DFT results

aqueous species Ce(OH)2(H2O)5⁺, distorted capped trigonal prismatic, doublet | B3LYP-D4/C-PCM with no outer waters | minimum Ce–OH bond distance: 2.259 Å | longest Ce–OH bond: 2.269 Å | shortest Ce–O(aqua) bond length: 2.616 Å | largest Ce–O_w bond distance: 2.708 Å